First-principles data

Nb₂VSn (Ama2) was studied in LDA (remark: doubtful), where its D(E) averaged from about 0.4 eV below to about 0.4 eV above EF equals 1.147 states/eV per atom. The neutral point defect Nb_Ta (site 2 of 2) in Ta₄NbN₅ (P6̄m2) (40-atom cell) was studied in PBEsol (remark: doubtful: the average over energy may be far from the value at the Fermi level itself, and can even change the other way), where its D(E) averaged from about 0.4 eV below to about 0.4 eV above EF equals 0.079 states/eV per atom. NbAu (Pm-3m) was studied in PBE, where its D(E) averaged from about 0.4 eV below to about 0.4 eV above EF equals 1.371 states/eV per atom, its isotropically averaged Drude plasma energy equals 4.652 eV, its ρ0λ averaged over transport directions equals 9.012 10⁻¹⁶ Ω m² and its alloy formation energy referenced to the Im3̄m phases of niobium and gold equals 107.5 meV atom⁻¹. Within r2SCAN, Fe substituting for W in WSiC2 (P3m1) (25% Fe) is found to have a D(E) averaged from about 0.4 eV below to about 0.4 eV above EF of 0.289 states/eV per atom, a spin polarisation near the Fermi level of -0.86 %, a total spin magnetic moment of the cell of 2.245 μ_B and a maximum spin magnetic moment on a single atom of 2.511 μ_B.